Ga3 Rb1 in No. 119 was studied in HSE, where its calculated min. direct gap equals 0.78 eV and its calculated fundamental gap including spin–orbit effects equals 0.55 eV.
Sc3ZrN4 in Cmmm was studied in r2SCAN+rVV10, where its volume equals 11.5 Å³/atom.
Within the study of a defect (r2SCAN, against HSE06's band edges), a Ne interstitial defect (Ne_i) in Al1 C1 N1 Si1 in No. 156 is found to have a defect formation energy (DFE) with EF at the center of the band gap, under defect-favoring growth conditions of 5.07 eV and an interstitial E_f at EF = Eg/2 (elemental chemical potential) of 5.07 eV.
Nb2 Te6 Zr1 in No. 12 was studied in r2SCAN+D4, where its calculated VBM–CBM gap equals 0.00 eV.
Ta2NbTe6 in P-31m was studied in vdW-DF3-opt2, where its ρ equals 8.49 g cm⁻³, its decomposition energy ΔEd (compound minus competing phases) equals 50 meV atom⁻¹ and its density of states at the Fermi level equals 0.69 per eV per atom.
Se15 Te1 V16 in No. 42 was studied in r²SCAN, where its formation energy from the elements equals -1.02 eV/atom.
B1 Ir6 Ti2(111) surface in No. 225 was studied in r²SCAN, where its specific surface energy equals 2.60 J/m2.
Within r²SCAN, Fe1 O11 V3 Zn2(001) surface in No. 2 is found to have a specific surface energy of 0.55 J/m2.
Pd5 Sc6 Tc1 in No. 65 was studied in r²SCAN, where its net spin moment equals 0.00 μB per atom.
Co1 Er1 Ga1 in No. 62 was studied in r2SCAN+rVV10, where its bulk modulus B equals 89 GPa.
Within derived from HSE06, and from the study of doping limits (r2SCAN+rVV10, against HSE06's band edges), In1 Si1 Te3 in No. 148 is found to have a doping-limit window width of 1.45 eV.
Al2 V1 in No. 141 was studied in r²SCAN, where its volume equals 14.4 Å³/atom.